Computed values

1. amorphous oxide of Ga and Zn in the atomic ratio 1:2, O atom (bonded to 1 Ga and 2 Zn at 1.81 to 1.97 Å), melt-quench model no. 4, without defects: r²SCAN with semicore states (remark: such values missed their lab check; a learned potential made the glass) ¹⁷O quadrupolar coupling constant C_Q 5.13 MHz
2. amorphous oxide of In and Zn in the atomic ratio 1:1, O atom (bonded to 2 In and 2 Zn; 3.80 Å from the defect) at interstitial H (charge -1; as H on metal; nearest metals In at 1.9 Å, Zn at 2.0 Å, In at 2.2 Å, In at 3.0 Å and In at 3.4 Å): DFT (r2SCAN) (remark: not checked against measurements; a learned potential made the glass; usually not the lowest form at this charge; includes a lasting rearrangement of the glass; without the cell's charged background, about 0.2 eV higher per unit of positive charge; with the core hole its sign may differ) initial-state O 1s binding energy relative to the average for oxygen in the defect-free film 0.24 eV, initial-state O 1s core-level binding energy shift relative to the same atom in the defect-free structure -0.19 eV
3. 6-atom Mg cluster on clean Ge(100), p(2×2) asymmetric-dimer reconstruction, most stable isomer lying flat on the surface: r²SCAN+rVV10 (remark: an atom lies within the surface; the flat form isn't level) minimum Mg–Mg distance within the cluster 2.94 Å, shortest adsorbate–Ge(surface) distance 2.65 Å, net spin magnetization of the cluster by Hirshfeld partitioning 0.0 Bohr magnetons, adhesion energy from a single-point free-cluster reference at the supported geometry (positive if bound) 10.04 eV
4. reaction Ni(CH2CHCH2)2(g) → Ni(s) + 2 C2H2(g) + 2 CH3(g): RPBE//rev-vdW-DF2 (remark: this method missed its lab check, putting depositions too far uphill) reaction energy without zero-point or thermal corrections 6.06 eV, reaction free energy at 200 °C with each gas at 1 bar 3.35 eV, reaction free energy at 300 °C with each gas at 1 bar 2.86 eV, reaction free energy at 400 °C with each gas at 1 bar 2.38 eV
5. Pca2₁ Hf0.5Zr0.5O2 with Zn on 3.12% and W on 3.12% of the cation sites, σ = 0, Hf15Zr15ZnWO64 SQS (one configuration), monodomain, direction 1 = longest axis, direction 3 = +P defined from the fluorite structure: r²SCAN+rVV10 (remark: not checked against measurements) elastic stiffness coefficient c44 (Voigt notation) 88 GPa, elastic stiffness coefficient c55 (Voigt notation) 88 GPa, elastic stiffness coefficient c66 (Voigt notation) 121 GPa
6. the reaction CH3OH* → CH3O* + H* on Ir(211) precovered with 1.6 hfac per nm², 1.82 nm² cell, hfac: hexafluoroacetylacetonate: harmonic transition-state theory on optB88-vdW//rev-vdW-DF2 (remark: the same calculation in rev-vdW-DF2 missed its lab check on clean surfaces' barriers) log10 of the forward rate constant in s⁻¹ at 200 °C 5.4, log10 of the forward rate constant in s⁻¹ at 300 °C 6.7, log10 of the forward rate constant in s⁻¹ at 400 °C 7.7, log10 of the reverse reaction rate per site in s⁻¹ at unit coverages and 300 °C 3.3
7. single interstitial V atom in a-Ru70Ta30, initially placed in the largest voids and relaxed, averaged over sites: DFT (r2SCAN) (remark: not checked against measurements; a learned potential made the glass; some hops end in hardly any well) solution energy at the transition state of the lowest-barrier hop (bulk V reference) 1.12 eV
8. HfF4 (100), reaction Hf(OiPr)2* + 2 F* → Hf vacancy + HfF2(OiPr)2(g) at a top Hf atom (originally bonded to 6 F), lateral cell area of 1.52 nm²: r²SCAN+rVV10 (remark: not checked against measurements; a state may be metastable) etch product desorption energy 4.46 eV
9. cubic AlSb (aluminium antimonide) (F-43m), under [100] uniaxial tensile stress: RPBE (remark: not checked against measurements) engineering tensile strain at peak stress 30 %
10. hydroxylated monoclinic HfO2(-111), with 2.3 terminal OH and 2.3 bridging OH per nm², reaction O-H* + SiH(NMe2)3 → O-SiH(NMe2)2* + HNMe2 (first ligand exchange), 1.31 nm² cell: rev-vdW-DF2//r²SCAN+rVV10 (remark: not checked against measurements) energy of adsorption of the unreacted species (exothermic taken as negative) -1.10 eV, energy of the separated products relative to the separated reactants for the best site identified -1.53 eV
11. W(110)–monoclinic HfO2(010)–W(110) junction with O added at an areal density of 5.6 nm⁻², O vacancy (1.9 Å into the monoclinic HfO2(010) from the electrode's outer plane; nearest its centre are Hf at 2.0 Å, Hf at 2.0 Å and W at 2.0 Å) in a stack: PBEsol on r²SCAN geometries (remark: atoms' shifts narrowly missed their lab check; one small model of the interface) average initial-state W 4f BE shift due to the defect for 2 atoms 3.5 Å from its center 0.01 eV, initial-state Hf 4f binding energy shift due to the defect, for a single atom 3.7 Å from the defect centre 0.02 eV
12. hydroxyl-terminated β-Ga2O3(010), 5.8 terminal OH and 5.8 bridging OH per nm², reaction O-H* + WF6 → O-WF5* + HF (first ligand exchange), 1.37 nm² slab cell: rev-vdW-DF2//r²SCAN+rVV10 (remark: not checked against measurements) reaction energy after desorption of the gaseous product, relative to the separated reactants -0.35 eV, ΔE_rxn from the separated reactants to the separated products, at the most favourable site found -0.73 eV, reaction energy ΔE, separated reactants → adsorbed products (before desorption) -0.85 eV, desorption energy of the gas-phase product 0.49 eV